{"compound": "the sublimation Ga2(C2H6NO)2(Me)4(s) → Ga2(C2H6NO)2(Me)4(g) (C2H6NO has SMILES CN(C)[O-])", "system": "molecular crystal, space group P21/c, 2 formula units per primitive cell", "method": "PBE0-D4//rev-vdW-DF2", "remark": "the same calculation in rev-vdW-DF2 missed its lab check on differences between like compounds", "static sublimation energy (no vibrations) [kJ/mol]": 100.9, "sublimation enthalpy at 298 K [kJ/mol]": 95.8, "D4 dispersion part of the static sublimation energy [kJ/mol]": 102.4}